{"compound": "tetragonal K2TlVSe4", "space_group": "I-42m", "method": "r2SCAN+rVV10 shifted to the HSE06 gap", "calculated excess of the optical onset over the energy gap [eV]": 0.06, "photon energy hν at the 10 per micron onset of direct absorption [eV]": 2.48, "direct absorption coefficient at 589 nm [per μm]": 0.00, "photovoltaic efficiency limit of a 0.5 μm film from direct optical transitions [%]": 18.1}
{"compound": "monoclinic LiBaBiSe3", "space_group": "P21/m", "method": "r2SCAN shifted to the HSE06 gap + SOC", "calculated excess of the optical onset over the energy gap [eV]": 0.05, "photon energy hν at the 10 per micron onset of direct absorption [eV]": 2.03, "direct absorption coefficient at 589 nm [per μm]": 15, "photovoltaic efficiency limit of a 0.5 μm film from direct optical transitions [%]": 29.4}
{"compound": "tetragonal Ra2H2Po", "space_group": "I4/mmm", "method": "r2SCAN+rVV10 shifted to the HSE06 gap", "calculated excess of the optical onset over the energy gap [eV]": 0.20, "photon energy hν at the 10 per micron onset of direct absorption [eV]": 3.27, "direct absorption coefficient at 589 nm [per μm]": 0.00, "photovoltaic efficiency limit of a 0.5 μm film from direct optical transitions [%]": 12.8}
{"compound": "Li3CoFeO5", "space_group": "C2/m", "method": "r2SCAN+U shifted to the HSE06 gap", "calculated excess of the optical onset over the energy gap [eV]": 0.10, "photon energy hν at the 10 per micron onset of direct absorption [eV]": 2.51, "direct absorption coefficient at 589 nm [per μm]": 6.7, "photovoltaic efficiency limit of a 0.5 μm film from direct optical transitions [%]": 24.4}